Relaxed structures from a DFT study of these cases:
- an O vacancy with 2 Y in place of 2 Hf beside it near the interface of monoclinic HfO2(001) on amorphous SiO2
- an O vacancy near the interface of monoclinic HfO2(001) on amorphous SiO2

They can include metastable forms and reference structures, such as a clean host or a free molecule. Learned potentials proposed many of the starting structures, and made any amorphous part.

A periodic cell (Hf48O177Si39Y2, charge -1, net moment 1 μB), relaxed in r2SCAN:
266
Lattice="11.4649 0 0 0.1224 11.5557 0 0 0 26.6217" pbc="T T T"
O 10.499 1.821 0.102
O 0.524 4.075 0.052
O 2.882 8.643 0.078
O 7.941 8.833 0.114
O 3.454 11.317 0.083
O 1.179 6.727 0.201
O 6.162 4.17 0.293
O 2.771 2.296 0.487
O 9.636 5.298 0.519
O 0.586 9.302 0.503
O 7.453 0.252 0.608
O 5.47 7.03 0.724
Hf 5.676 11.402 0.702
Hf 3.566 6.787 0.942
Hf 9.997 9.009 0.985
Hf 0.782 2.224 1.228
Hf 7.763 4.488 1.248
Hf 9.12 0.778 1.406
Hf 4.729 3.196 1.379
Hf 0.135 5.58 1.591
Hf 2.403 10.087 1.553
O 3.622 4.911 1.74
Hf 6.827 7.985 1.691
O 1.197 0.307 1.772
O 8.315 2.681 1.808
O 5.87 9.731 1.896
O 10.641 7.354 2.009
O 5.471 1.44 2.348
O 10.128 10.68 2.393
O 0.91 3.767 2.536
O 7.742 6.16 2.46
O 3.287 8.34 2.559
O 10.817 1.734 2.742
O 8.619 8.658 2.733
O 6.291 4.009 2.815
O 1.666 6.256 2.844
O 3.861 10.95 2.763
O 3.522 2.842 3.18
O 10.314 5.105 3.213
O 8.132 0.546 3.273
O 1.238 9.719 3.261
O 5.872 7.57 3.485
Hf 7.152 2.293 3.691
Hf 2.626 4.612 3.709
Hf 9.504 6.966 3.732
Hf 0.334 11.549 3.665
Hf 4.833 9.346 3.761
Hf 3.969 1.053 4.009
Hf 8.667 10.299 4.116
Hf 10.87 3.352 4.159
Hf 6.319 5.682 4.181
Hf 1.775 7.926 4.151
O 1.938 0.748 4.409
O 8.867 3.013 4.51
O 4.324 5.372 4.482
O 6.655 10.012 4.467
O 11.234 7.525 4.601
O 5.863 1.311 5.021
O 1.312 3.642 5.083
O 8.221 5.936 5.104
O 10.549 10.556 5.051
O 3.646 8.251 5.16
O 11.164 1.472 5.348
O 4.373 10.726 5.348
O 6.617 3.78 5.367
O 8.967 8.395 5.389
O 2.08 6.084 5.451
O 3.582 2.085 5.808
O 10.5 4.416 5.929
O 1.361 9.003 5.913
O 8.274 11.322 5.915
O 5.958 6.599 6.045
Hf 1.606 1.719 6.297
Hf 8.49 4.038 6.35
Hf 6.274 10.965 6.308
Hf 3.936 6.342 6.419
Hf 10.863 8.616 6.383
Hf 9.902 0.417 6.738
Hf 5.299 2.734 6.687
Hf 0.783 5.043 6.808
Hf 7.696 7.36 6.801
Hf 3.107 9.641 6.775
O 4.38 4.519 7.135
O 6.736 9.15 7.11
O 2.188 11.46 7.103
O 8.99 2.246 7.164
O 11.405 6.887 7.317
O 6.203 1.052 7.673
O 1.623 3.327 7.676
O 8.572 5.651 7.739
O 10.87 10.274 7.66
O 3.998 7.952 7.766
O 4.785 10.526 7.934
O 0.1 1.249 7.954
O 7.011 3.607 7.975
O 2.465 5.855 8.118
O 9.371 8.172 8.053
O 4.134 2.346 8.356
O 8.782 0.074 8.514
O 1.972 9.254 8.522
O 11.09 4.663 8.56
O 6.668 7.06 8.661
Hf 7.859 1.87 8.945
Hf 3.361 4.136 9.024
Hf 5.678 8.864 8.968
Hf 1.139 11.128 8.957
Hf 10.258 6.485 9.094
Hf 4.687 0.626 9.324
Hf 0.098 2.853 9.354
Hf 7.14 5.209 9.374
Hf 9.392 9.845 9.369
Hf 2.471 7.528 9.508
O 2.77 0.133 9.793
O 5.13 4.925 9.781
O 7.42 9.517 9.753
O 9.569 2.398 9.894
O 0.552 6.814 10.124
O 11.267 10.123 10.219
O 1.888 3.318 10.254
O 8.986 5.36 10.34
O 4.426 7.781 10.348
O 6.535 0.9 10.35
O 0.441 1.006 10.538
O 5.199 10.305 10.537
O 7.273 3.347 10.555
O 9.74 7.916 10.741
O 4.313 2.103 10.794
O 2.927 5.614 10.772
O 2.003 8.751 11.118
O 8.983 11.001 11.128
O 11.117 3.88 11.191
O 6.815 6.207 11.402
Hf 4.839 6.054 11.5
Hf 9.108 3.617 11.584
Hf 7.056 10.507 11.627
Y 2.432 1.339 11.722
Hf 10.645 0.006 11.828
Hf 0.126 8.236 11.785
Hf 5.949 2.277 11.909
Hf 1.32 4.734 11.866
Y 3.83 9.479 12.039
Hf 8.449 7.084 12.361
O 7.607 8.813 12.394
O 4.935 4.201 12.631
O 1.521 6.812 12.75
O 11.006 9.848 12.733
O 9.611 1.695 12.805
O 2.481 3.3 12.838
O 7.19 0.677 12.918
O 4.069 7.386 13.016
O 7.538 3.095 13.091
O 9.25 4.991 13.052
O 0.724 0.667 13.18
O 4.615 1.318 13.218
O 10.497 7.067 13.215
O 5.547 10.387 13.199
O 0.343 4.708 13.589
Si 8.215 1.723 13.652
Si 3.709 3.915 13.688
Si 2.747 6.827 13.796
Si 10.508 5.551 13.93
Si 5.019 0.058 14.174
O 3.127 5.327 14.194
O 1.606 9.913 14.298
O 8.095 6.957 14.357
Si 0.823 11.368 14.524
O 4.153 3.145 15.015
O 3.91 11.005 15.038
O 10.787 11.1 15.112
O 2.389 7.584 15.178
O 8.208 1.694 15.286
O 5.99 0.479 15.394
O 10.344 5.34 15.536
O 8.945 9.172 15.542
Si 1.609 8.917 15.598
O 1.548 0.516 15.737
Si 8.24 7.704 15.75
O 11.521 8.712 15.975
Si 10.328 9.828 16.02
Si 6.902 1.458 16.264
Si 2.939 11.212 16.296
O 6.777 7.853 16.401
Si 4.671 3.559 16.482
O 6.125 2.847 16.643
O 4.709 5.173 16.63
O 2.401 9.737 16.76
O 9.072 6.966 16.97
Si 10.251 5.867 17.056
O 3.508 0.412 17.534
O 3.548 3.043 17.525
O 0.188 6.546 17.507
O 10.187 10.349 17.526
O 4.575 7.709 17.624
O 7.248 0.749 17.679
Si 4.21 6.136 17.841
Si 6.088 8.313 17.765
O 6.333 9.896 17.862
O 2.642 5.995 18.121
O 10.001 4.729 18.23
Si 3.114 1.748 18.37
O 1.533 1.709 18.689
Si 1.215 6.389 18.736
Si 7.036 11.084 18.707
O 5.045 5.598 19.123
Si 10.05 10.614 19.095
O 6.655 7.682 19.164
O 10.744 0.403 19.45
O 8.455 10.707 19.42
O 1.329 7.76 19.57
O 3.991 1.784 19.712
Si 10.719 4.414 19.682
O 0.655 5.228 19.714
Si 0.404 1.49 19.837
O 5.923 11.396 19.836
O 10.748 9.414 19.937
O 11.049 2.866 19.964
Si 6.143 6.393 19.995
O 7.393 5.437 20.307
O 1.827 10.155 20.44
Si 0.741 8.941 20.477
Si 4.829 0.807 20.679
O 9.808 4.872 20.943
O 1.192 1.029 21.201
O 5.411 6.774 21.402
O 5.878 1.697 21.514
O 3.685 0.015 21.551
Si 8.334 5.024 21.553
Si 2.202 11.261 21.582
O 5.215 4.165 21.965
O 0.587 8.478 22.029
O 7.756 3.608 22.16
Si 6.26 2.994 22.375
Si 5.016 5.677 22.526
O 8.293 6.218 22.672
O 1.718 10.617 23.013
O 3.531 5.807 23.084
Si 0.756 9.33 23.397
O 5.997 5.834 23.804
O 6.068 2.474 23.904
O 10.775 9.8 23.925
Si 7.385 6.61 23.979
O 10.125 0.685 24.324
O 7.093 8.166 24.259
O 11.235 2.969 24.416
O 1.706 4.665 24.362
O 8.28 10.393 24.493
O 3.537 1.425 24.578
Si 3.215 5.17 24.553
O 1.34 8.401 24.584
O 10.706 5.489 24.749
Si 9.809 10.746 24.797
Si 4.811 2.426 24.901
O 4.146 3.889 24.92
Si 0.327 4.346 25.067
Si 11.093 1.592 25.204
O 8.142 6.018 25.286
Si 7.267 9.409 25.306
O 1.128 1.036 25.643
O 3.453 6.229 25.689
O 5.937 10.198 25.721
Si 9.681 6.209 25.769
Si 2.758 1.081 25.966
O 10.138 7.718 25.996
Si 1.382 8.209 26.188
O 5.22 1.832 26.369
O 9.98 10.747 26.412

A periodic cell (Hf48O177Si39Y2), relaxed in r2SCAN:
266
Lattice="11.4649 0 0 0.1224 11.5557 0 0 0 26.6217" pbc="T T T"
O 10.506 1.829 0.116
O 0.532 4.082 0.061
O 2.893 8.647 0.084
O 7.948 8.839 0.125
O 3.457 11.321 0.097
O 1.192 6.735 0.213
O 6.161 4.171 0.3
O 2.776 2.301 0.485
O 9.639 5.305 0.533
O 0.596 9.308 0.503
O 7.459 0.26 0.615
O 5.49 7.034 0.724
Hf 5.685 11.403 0.692
Hf 3.586 6.792 0.931
Hf 10.007 9.013 0.988
Hf 0.79 2.23 1.234
Hf 7.763 4.496 1.251
Hf 9.128 0.783 1.409
Hf 4.723 3.196 1.369
Hf 0.14 5.587 1.594
Hf 2.405 10.085 1.558
Hf 6.835 7.996 1.698
O 1.208 0.313 1.795
O 8.317 2.689 1.821
O 3.628 4.924 1.757
O 5.867 9.736 1.907
O 10.656 7.365 2.033
O 5.469 1.449 2.351
O 10.131 10.685 2.409
O 0.907 3.774 2.543
O 7.746 6.165 2.472
O 3.286 8.338 2.573
O 8.624 8.661 2.747
O 10.826 1.737 2.758
O 6.29 4.016 2.823
O 3.854 10.944 2.784
O 1.656 6.254 2.878
O 3.494 2.829 3.157
O 10.313 5.109 3.221
O 8.132 0.55 3.279
O 1.23 9.711 3.268
O 5.866 7.567 3.494
Hf 7.156 2.297 3.685
Hf 2.63 4.607 3.71
Hf 9.513 6.967 3.737
Hf 0.339 11.547 3.673
Hf 4.831 9.344 3.769
Hf 3.967 1.056 3.997
Hf 8.672 10.306 4.116
Hf 10.875 3.36 4.161
Hf 6.316 5.684 4.181
Hf 1.779 7.928 4.161
O 1.944 0.717 4.451
O 8.871 3.013 4.526
O 4.324 5.353 4.514
O 6.658 10.013 4.474
O 11.241 7.512 4.644
O 5.856 1.307 5.019
O 1.31 3.647 5.091
O 8.214 5.939 5.115
O 10.55 10.558 5.071
O 3.646 8.246 5.181
O 11.174 1.478 5.37
O 6.617 3.773 5.373
O 8.972 8.398 5.404
O 4.374 10.72 5.371
O 2.086 6.091 5.487
O 3.577 2.126 5.769
O 10.502 4.441 5.935
O 1.364 9.039 5.926
O 8.275 11.335 5.919
O 5.957 6.595 6.061
Hf 1.618 1.724 6.306
Hf 8.494 4.044 6.346
Hf 6.28 10.971 6.301
Hf 3.941 6.325 6.437
Hf 10.87 8.625 6.398
Hf 9.909 0.421 6.742
Hf 5.293 2.723 6.665
Hf 0.785 5.051 6.816
Hf 7.699 7.365 6.793
Hf 3.108 9.639 6.788
O 6.724 9.152 7.111
O 9.003 2.258 7.184
O 4.386 4.498 7.176
O 2.256 11.495 7.201
O 11.457 6.926 7.394
O 6.193 1.064 7.673
O 1.594 3.334 7.679
O 8.583 5.668 7.75
O 10.884 10.285 7.687
O 3.987 7.946 7.791
O 0.106 1.234 7.968
O 7.011 3.616 7.976
O 4.785 10.537 7.964
O 9.37 8.183 8.057
O 2.479 5.831 8.159
O 4.045 2.265 8.295
O 8.765 0.079 8.51
O 11.06 4.677 8.557
O 1.974 9.252 8.553
O 6.67 7.069 8.667
Hf 7.839 1.873 8.93
Hf 5.695 8.867 8.96
Hf 1.163 11.135 8.995
Hf 3.405 4.08 9.051
Hf 10.254 6.495 9.104
Hf 4.652 0.618 9.32
Hf 0.041 2.866 9.326
Hf 7.146 5.22 9.364
Hf 9.399 9.86 9.364
Hf 2.481 7.493 9.503
O 7.428 9.533 9.748
O 5.141 4.951 9.781
O 9.535 2.396 9.902
O 2.796 0.061 10.035
O 1.831 3.371 10.245
O 11.268 10.163 10.238
O 6.45 0.92 10.345
O 8.978 5.372 10.348
O 0.56 6.671 10.269
O 4.414 7.806 10.372
O 0.434 1.055 10.525
O 5.207 10.283 10.541
O 7.246 3.35 10.553
O 4.28 2.316 10.706
O 9.772 7.945 10.729
O 2.958 5.64 10.788
O 1.987 8.774 11.114
O 8.969 11.04 11.119
O 11.079 3.865 11.188
O 6.825 6.225 11.404
Hf 4.858 6.038 11.516
Hf 9.084 3.634 11.589
Hf 7.049 10.521 11.617
Y 2.364 1.612 11.656
Hf 10.628 0.045 11.818
Hf 1.221 4.913 11.761
Hf 0.116 8.278 11.822
Hf 5.907 2.321 11.881
Y 3.852 9.38 11.977
Hf 8.447 7.105 12.37
O 7.606 8.837 12.386
O 4.931 4.238 12.658
O 10.976 9.893 12.74
O 9.58 1.695 12.812
O 2.45 3.477 12.801
O 1.544 6.899 12.807
O 7.122 0.706 12.896
O 4.451 1.203 13.038
O 4.098 7.405 13.016
O 0.817 0.643 13.107
O 7.496 3.106 13.078
O 9.237 5.006 13.062
O 10.488 7.091 13.204
O 5.501 10.366 13.17
O 0.346 4.78 13.537
Si 8.17 1.732 13.641
Si 3.676 3.999 13.702
Si 2.776 6.874 13.841
Si 10.499 5.575 13.932
Si 4.965 0.059 14.114
O 3.174 5.4 14.291
O 1.621 9.937 14.26
O 8.111 6.998 14.353
Si 0.846 11.399 14.492
O 4.137 3.134 14.968
O 3.884 10.998 15.001
O 10.809 11.147 15.075
O 2.445 7.655 15.211
O 5.907 0.596 15.297
O 8.176 1.691 15.268
O 10.359 5.36 15.533
O 8.944 9.225 15.53
Si 1.611 8.963 15.59
O 1.566 0.574 15.685
Si 8.254 7.748 15.751
O 11.517 8.745 15.919
Si 10.337 9.877 15.994
Si 6.855 1.484 16.233
Si 2.936 11.257 16.277
O 6.788 7.869 16.394
Si 4.639 3.568 16.453
O 6.099 2.874 16.624
O 4.69 5.176 16.607
O 2.36 9.807 16.757
O 9.104 7.014 16.953
Si 10.27 5.902 17.054
O 3.534 0.45 17.494
O 3.51 3.06 17.491
O 0.21 6.579 17.494
O 10.232 10.403 17.499
O 7.19 0.738 17.622
O 4.574 7.707 17.601
Si 4.211 6.136 17.831
Si 6.081 8.315 17.756
O 6.298 9.902 17.842
O 2.648 6 18.131
O 10.008 4.77 18.226
Si 3.111 1.764 18.356
O 1.535 1.68 18.678
Si 1.224 6.418 18.737
Si 7.012 11.087 18.678
O 5.065 5.596 19.099
Si 10.052 10.637 19.073
O 6.653 7.69 19.154
O 8.448 10.716 19.358
O 10.725 0.427 19.465
O 1.341 7.793 19.562
O 4.003 1.807 19.686
Si 10.725 4.441 19.678
O 0.652 5.267 19.717
Si 0.402 1.504 19.834
O 5.918 11.407 19.82
O 11.069 2.893 19.933
O 10.744 9.428 19.909
Si 6.148 6.397 19.985
O 7.401 5.451 20.308
O 1.814 10.188 20.434
Si 0.735 8.967 20.468
Si 4.829 0.825 20.663
O 9.812 4.876 20.943
O 1.187 1.056 21.204
O 5.404 6.775 21.388
O 3.679 0.043 21.535
O 5.884 1.707 21.497
Si 8.339 5.03 21.554
Si 2.197 11.286 21.579
O 5.217 4.169 21.96
O 0.578 8.506 22.021
O 7.759 3.615 22.158
Si 6.264 2.999 22.367
Si 5.019 5.682 22.518
O 8.303 6.218 22.68
O 1.723 10.634 23.012
O 3.535 5.808 23.083
Si 0.763 9.344 23.396
O 5.999 5.84 23.798
O 6.066 2.469 23.893
O 10.788 9.809 23.945
Si 7.39 6.607 23.982
O 10.124 0.694 24.339
O 7.104 8.164 24.268
O 11.245 2.973 24.426
O 1.71 4.676 24.368
Si 3.223 5.169 24.549
O 8.288 10.395 24.506
O 3.537 1.418 24.579
O 1.351 8.409 24.582
O 10.71 5.492 24.761
Si 9.815 10.753 24.808
Si 4.813 2.421 24.893
O 4.147 3.884 24.924
Si 0.334 4.351 25.073
Si 11.097 1.597 25.213
O 8.142 6.015 25.296
Si 7.277 9.407 25.31
O 1.129 1.035 25.66
O 3.467 6.225 25.69
O 5.945 10.194 25.727
Si 9.682 6.209 25.777
Si 2.761 1.08 25.969
O 10.142 7.716 26.014
Si 1.394 8.214 26.185
O 5.224 1.83 26.364
O 9.984 10.755 26.427

A periodic cell (Hf48O177Si39Y2), relaxed in r2SCAN:
266
Lattice="11.4649 0 0 0.1224 11.5557 0 0 0 26.6217" pbc="T T T"
O 0.524 4.079 0.043
O 10.487 1.831 0.094
O 2.873 8.641 0.083
O 7.933 8.844 0.113
O 3.443 11.319 0.08
O 1.162 6.731 0.202
O 6.138 4.166 0.293
O 2.769 2.296 0.499
O 9.644 5.297 0.532
O 0.581 9.312 0.499
O 7.443 0.255 0.612
O 5.45 7.021 0.745
Hf 5.668 11.406 0.69
Hf 3.542 6.783 0.953
Hf 9.99 9.02 0.976
Hf 0.773 2.234 1.214
Hf 7.748 4.495 1.23
Hf 9.112 0.791 1.395
Hf 4.717 3.194 1.382
Hf 2.399 10.098 1.542
Hf 0.127 5.583 1.581
O 3.606 4.9 1.749
Hf 6.818 7.989 1.677
O 1.189 0.318 1.77
O 8.299 2.691 1.798
O 5.854 9.732 1.89
O 10.631 7.36 2.002
O 5.466 1.449 2.36
O 10.12 10.693 2.39
O 0.906 3.773 2.535
O 7.74 6.167 2.451
O 3.284 8.357 2.561
O 10.808 1.747 2.732
O 8.609 8.669 2.726
O 6.286 4.022 2.813
O 1.674 6.274 2.82
O 3.853 10.968 2.766
O 3.526 2.848 3.22
O 10.322 5.119 3.226
O 8.129 0.56 3.276
O 1.231 9.732 3.252
O 5.877 7.58 3.489
Hf 0.205 0.002 3.648
Hf 7.132 2.297 3.682
Hf 2.615 4.62 3.697
Hf 9.494 6.974 3.712
Hf 4.83 9.353 3.746
Hf 3.964 1.053 4.025
Hf 10.856 3.356 4.146
Hf 1.768 7.939 4.125
Hf 8.66 10.308 4.095
Hf 6.31 5.689 4.166
O 1.932 0.759 4.423
O 8.848 3.039 4.494
O 4.314 5.391 4.474
O 6.649 10.025 4.459
O 11.228 7.548 4.574
O 5.856 1.313 5.033
O 10.54 10.558 5.037
O 1.305 3.638 5.09
O 8.21 5.934 5.099
O 3.641 8.249 5.155
O 11.147 1.473 5.33
O 4.364 10.725 5.343
O 6.588 3.776 5.378
O 2.061 6.085 5.421
O 8.956 8.393 5.379
O 3.585 2.054 5.888
O 10.491 4.399 5.942
O 1.357 9.013 5.894
O 8.271 11.314 5.918
O 5.951 6.598 6.047
Hf 1.587 1.732 6.289
Hf 8.472 4.053 6.33
Hf 10.857 8.625 6.349
Hf 6.271 10.968 6.295
Hf 3.924 6.361 6.383
Hf 9.9 0.422 6.705
Hf 5.3 2.739 6.72
Hf 0.767 5.063 6.779
Hf 7.694 7.357 6.78
Hf 3.105 9.648 6.751
O 8.973 2.245 7.128
O 4.352 4.525 7.131
O 6.737 9.146 7.108
O 2.19 11.472 7.113
O 11.345 6.874 7.258
O 10.876 10.287 7.635
O 6.197 1.047 7.667
O 1.638 3.356 7.694
O 8.566 5.659 7.738
O 3.999 7.961 7.761
O 0.105 1.282 7.928
O 4.778 10.513 7.921
O 7.005 3.626 7.974
O 9.36 8.188 8.048
O 2.438 5.915 8.059
O 8.81 0.087 8.515
O 4.222 2.399 8.541
O 1.948 9.251 8.48
O 11.122 4.698 8.591
O 6.666 7.051 8.662
Hf 7.888 1.883 8.9
Hf 5.673 8.83 8.944
Hf 1.097 11.1 8.909
Hf 3.325 4.215 8.973
Hf 10.231 6.507 9.072
Hf 4.696 0.564 9.327
Hf 0.12 2.884 9.339
Hf 9.37 9.844 9.343
Hf 7.115 5.217 9.383
Hf 2.457 7.556 9.469
O 5.105 4.934 9.799
O 7.418 9.497 9.762
O 9.599 2.455 9.863
O 2.864 11.554 9.851
O 0.516 6.987 10.003
O 11.236 10.098 10.191
O 6.614 0.864 10.271
O 1.975 3.217 10.274
O 8.977 5.344 10.328
O 4.402 7.763 10.37
O 0.369 0.99 10.477
O 7.3 3.34 10.529
O 5.212 10.259 10.483
O 2.864 5.601 10.678
O 9.672 7.892 10.795
O 4.367 1.617 11.072
O 1.997 8.828 11.103
O 8.963 10.959 11.141
O 11.231 3.851 11.254
O 6.763 6.2 11.465
Y 2.269 1.37 11.553
Hf 9.189 3.672 11.558
Hf 4.767 5.959 11.581
Hf 7.032 10.519 11.595
Hf 6.12 2.244 11.823
Hf 0.107 8.205 11.757
Hf 10.746 11.517 11.807
Y 3.841 9.406 11.946
Hf 1.486 4.647 12.01
O 5.08 4.013 12.44
Hf 8.377 7.12 12.424
O 7.421 8.834 12.473
O 1.534 6.834 12.658
O 11.033 9.823 12.707
O 7.214 0.688 12.914
O 9.708 1.585 12.865
O 2.531 3.076 12.883
O 7.697 3.074 13.035
O 9.323 5.036 13.027
O 4.11 7.535 13.022
O 5.26 10.846 12.996
O 0.86 0.462 13.104
O 10.498 7.126 13.283
O 3.322 5.272 13.399
O 4.833 1.898 13.585
Si 3.952 3.514 13.561
Si 8.293 1.694 13.658
O 0.418 4.781 13.656
Si 2.799 6.794 13.663
Si 10.545 5.598 13.954
Si 4.982 0.364 14.199
O 1.714 9.744 14.197
O 8.028 6.91 14.396
Si 0.801 11.145 14.441
O 3.713 11.511 14.88
O 10.743 10.899 14.974
O 3.903 3.573 15.148
O 2.433 7.367 15.134
O 8.187 1.678 15.284
O 6.016 0.357 15.43
O 10.34 5.328 15.545
Si 1.794 8.8 15.549
O 9.086 8.954 15.642
O 1.319 0.263 15.798
Si 8.214 7.587 15.831
O 0.272 8.726 16.072
Si 10.429 9.718 16.051
Si 2.894 11.257 16.245
Si 6.876 1.446 16.258
O 6.762 7.885 16.447
O 6.048 2.833 16.495
Si 4.648 3.668 16.553
O 2.75 9.655 16.552
O 4.831 5.25 16.82
O 8.932 6.747 17.047
Si 10.207 5.76 17.097
O 3.415 0.456 17.5
O 10.265 10.361 17.504
O 3.589 3.089 17.622
O 0.093 6.528 17.558
O 7.201 0.816 17.709
O 4.559 7.775 17.701
Si 6.079 8.358 17.816
O 6.337 9.942 17.871
Si 4.188 6.213 17.959
O 2.599 6.036 18.079
O 10.027 4.59 18.244
Si 3.099 1.774 18.401
O 1.522 1.785 18.723
Si 1.175 6.377 18.745
Si 7.048 11.117 18.724
Si 10.088 10.626 19.075
O 6.646 7.736 19.219
O 4.922 5.732 19.316
O 10.781 0.408 19.444
O 8.492 10.736 19.371
O 1.306 7.743 19.579
O 3.983 1.717 19.729
Si 10.724 4.374 19.725
O 0.66 5.194 19.721
Si 0.421 1.493 19.884
O 10.755 9.42 19.93
O 5.969 11.391 19.891
O 11.049 2.846 20.095
Si 6.13 6.473 20.089
O 7.368 5.478 20.33
Si 0.734 8.93 20.488
O 1.843 10.126 20.455
Si 4.838 0.781 20.717
O 9.792 4.901 20.941
O 1.228 1 21.219
O 5.85 1.72 21.538
O 5.485 6.855 21.536
Si 8.32 5.036 21.563
Si 2.224 11.226 21.602
O 3.831 11.525 21.585
O 5.225 4.209 21.985
O 0.564 8.469 22.036
O 7.754 3.608 22.149
Si 6.253 3.018 22.386
Si 5.031 5.707 22.587
O 8.28 6.2 22.714
O 1.724 10.591 23.029
O 3.533 5.833 23.108
Si 0.746 9.315 23.404
O 6.066 2.502 23.919
O 5.989 5.81 23.888
O 10.772 9.797 23.938
Si 7.374 6.599 24.018
O 10.123 0.687 24.316
O 1.687 4.685 24.348
O 7.088 8.161 24.272
O 11.227 2.976 24.406
O 8.272 10.398 24.49
O 3.534 1.426 24.579
Si 3.198 5.175 24.562
O 1.329 8.382 24.586
O 10.687 5.491 24.751
Si 9.802 10.751 24.793
Si 4.803 2.435 24.905
O 4.116 3.886 24.933
Si 0.315 4.352 25.057
Si 11.085 1.6 25.194
O 8.128 6.021 25.337
Si 7.261 9.414 25.301
O 1.121 1.056 25.651
O 3.433 6.221 25.712
O 5.93 10.203 25.718
Si 9.678 6.212 25.783
Si 2.753 1.088 25.965
O 10.131 7.723 26
Si 1.373 8.211 26.188
O 5.209 1.83 26.373
O 9.968 10.759 26.411
